First-principles data

Within DFT-r2SCAN, ScRhAl₅ (P4/mmm) is found to have a field gradient Vzz (Sc) of -0.84 ×10²¹ V/m², a field gradient's asymmetry (Sc) of 0.00, a quadrupole coupling size (Sc) of 4.45 MHz, a highest NQR line (Sc) of 0.954 MHz, a field gradient Vzz (Rh) of 0.62 ×10²¹ V/m² and a field gradient's asymmetry (Rh) of 0.00.